Simulation summary

We ran HSE on c-BN and found that its interatomic separation r(N-B) for the 4 B atoms closest to N is 1.56 Å and its stretching force constant between nitrogen and each of its 4 nearest boron atoms is 10.5 eV/Å².